Computed values

With PBEsol on HSE06 geometries, we obtain for Ga_As–Ga_As in zinc-blende gallium arsenide (F-43m) (charge +1, spin 1/2, about Cs symmetry, nucleus: As with 4 Ga at 2.44 to 2.47 Å, 4.18 Å from the atom with the most spin, mean of 2 alike) (remark: the ground state is unsure; the isotropic part lacks core polarization; in a test radical the isotropic part was over 25% off the all-electron value) a ⁷⁵As isotropic hyperfine coupling constant a_iso of 17.4 MHz and an axial component T of the As-75 hyperfine tensor (A∥ = a_iso + 2T) of 17.6 MHz.